CdN2 (space group P6/mmm) by DFT (PBEsol) => V/N 17.0 Å³/atom
In4Al3As2Sb5 (space group R3m), [0001] axis strained uniaxially by +3% by DFT (PBEsol) => frequency of the lowest Γ-point optical mode (negative values denote imaginary frequencies) 22.77 cm⁻¹
Cu3AgIn (space group Cm) by r2SCAN+D4 => near-Fermi-level density of states (DOS, window half-width ≈ 0.4 eV) 0.268 states/eV per atom, alloy formation enthalpy from the I4/m parent compounds Ag4In and Cu4In 54.32 meV atom⁻¹
Li2LaRhO4 (space group P2/m) by optB88-vdW => V/N 11.9 Å³/atom
CaPb2Te3 (space group Immm) by hybrid DFT (HSE06) => V/N 34.1 Å³/atom
NiAg2In (space group I4/mmm), fixed AuAg2In cell by DFT (r2SCAN) => average nearest-neighbor distance 2.906 Å, average distance from the Ni site to its 12 nearest neighbors 2.963 Å
beta-AuSe (space group C2/m), [001] axis strained uniaxially by +1% by HISS+SOC (remark: doubtful) => calculated direct band gap 1.821 eV
NbW3Mo6 (space group Amm2) by optB86b-vdW (remark: doubtful: it includes the strain energy of another functional's geometry) => ΔEf -0.05 eV atom⁻¹
Ti2As3S (space group P4mm) by mTASK (remark: doubtful) => near-Fermi-level density of states (DOS, window half-width ≈ 0.2 eV) 0.246 states/eV per atom
Cs3Cu3As2 (space group R-3m) by DFT (PBEsol) (remark: doubtful) => static dielectric constant κ 13.6
CoPt2Ni (space group P2/m), +1.2% biaxial strain parallel to (001) by SevenNet-l3i5 (machine-learned potential) (remark: without LO-TO splitting) => top zone-centre optical mode 257 cm⁻¹
In5Al3As8 (space group Cm) by hybrid DFT (HSE06) => V/N 26.2 Å³/atom